DFT results

Sc2As2SeS3Te2, sheet, on the lattice of Sc2Sb2SeS3Te2 | PBEsol | average nearest-neighbour interatomic distance 2.480 angstrom | out-of-plane distance between the outermost atoms 6.508 angstrom
Sc2YAlO6 (R3) | r2SCAN | atomic volume 11.3 Å³/atom